Computed values

Compound	Space group	Method	Result
orthorhombic Al4 Ru1 Y1	Pmma	r2SCAN meta-GGA	real dielectric function ε1(633 nm) 1.6; imaginary dielectric function ε2(633 nm) 25
orthorhombic B1 In1 Ir2	Imm2	r2SCAN meta-GGA	real dielectric function ε1(633 nm) 3.9; imaginary dielectric function ε2(633 nm) 20
rhombohedral Br6 Hg1 Np1 Rb2	R3	r²SCAN+U	depth of the opposite-spin VBM below the overall VBM 0.01 eV; opposite-spin conduction band edge above the CBM 0.81 eV
trigonal Cs1 Ge1 I6 La1	P312	HSE06 hybrid DFT	calculated smallest direct band-gap energy Eg,dir 3.59 eV; calculated Eg (with SOC) 3.40 eV; calculated direct band gap with SOC 3.42 eV